DFT results

Crystal & Case & Method & Remark & Largest change in Al-C bond length on adsorption [Å] & Largest change in C-H bond length on adsorption [Å] \\
\hline
AlMe2Cl adsorbed on bare C54-TiSi2(001) & coverage 0.64 per nm², intact & r2SCAN+rVV10 & the thin slab distorts; the surface is metastable, as it has a lower form; at best metastable, as a reacted form is lower in r2SCAN+rVV10 & 0.095 & 0.013 \\